Computed values

* Al (space group Fm-3m), cleavage through a sheet of Si on Al sites in the (111) plane, 3.63 Si per nm² or 1 per 4 primitive cells of the plane, neutral cell, cut between atomic planes 2.30 Å apart: RPBE on rescaled r²SCAN geometries (remark: the same calculation in r2SCAN missed its lab check) change in the relaxed work of separation per Si atom (its segregation energy from the crystal to the new surface, negative if it embrittles) -0.10 eV, relative change in the relaxed work of separation (from the pure crystal's) -3.9 %